formula, space group, functional, remark, result
F-43m BP(110) on P-4m2 AlGaAs2(112) [zincblende (110)], -, r²SCAN+rVV10, -, ideal work of separation 1.59 J/m²; shortest film–substrate distance 2.06 Å; interfacial dipole shift 0.908 eV
"AgYTe₂ (100) [P-42₁m]/RbBr (100) [Fm-3m] heterointerface, fit 2", -, r²SCAN+rVV10 with HSE06 band edges, -, valence band offset (film relative to the substrate) 0.771 eV; conduction band offset (film relative to the substrate) -3.15 eV
BaSiO₃ (001) [P2₁2₁2₁]/NaInS₂ (10-11) [R-3m] heterointerface, -, r²SCAN+rVV10 with HSE06 band edges, -, valence band offset (film relative to the substrate) -0.710 eV; conduction band offset (film relative to the substrate) 2.95 eV
Fm-3m Pt(100) on Pnma ThSe2(100), -, r²SCAN+rVV10 with HSE06 band edges, this method failed a lab check: a barrier's change between two metals on one substrate, n-SBH 0.473 eV; p-SBH 0.578 eV
SrS (100) [Fm-3m]/Ge (100) [Fd-3m] heterointerface, -, r²SCAN+rVV10 with HSE06 band edges, -, valence band offset (film relative to the substrate) -2.66 eV; conduction band offset (film relative to the substrate) 0.0850 eV
LaRhO₃ (110) [Pnma] contacted by NbGa₃ (112) [I4/mmm], -, r²SCAN+rVV10 with HSE06 band edges, this method failed a lab check: a barrier's change between two metals on one substrate, n-SBH 0.379 eV; p-SBH 1.77 eV
I41/amd Sn(101) on Pm-3m PrB6(111), -, r²SCAN+rVV10, -, ideal work of separation 0.967 J/m²; shortest film–substrate distance 2.42 Å; CPD 0.0264 eV
Mo3Hf on amorphous HfO2, -, r²SCAN, a learned potential made the glass, Φm of the separated electrode 3.72 eV; rigid work of separation 3.37 J/m²
Hf3TiO8, P-1, HSE06, -, calculated Eg 4.59 eV
KTbS₂ (10-11) [R-3m]/Si (100) [Fd-3m] interface, -, r²SCAN+rVV10, -, ideal work of separation 1.06 J/m²; shortest film–substrate distance 2.21 Å; interfacial dipole shift -2.05 eV
PdP₂O₆ (210) [Pmna] contacted by YMg (100) [Pm-3m], -, r²SCAN+rVV10 with HSE06 band edges, this method failed a lab check: a barrier's change between two metals on one substrate, n-SBH 1.02 eV; p-SBH 2.93 eV
P3121 B2O3(01-11) on Fd-3m C(111), -, r²SCAN+rVV10, -, shortest film–substrate distance 1.41 Å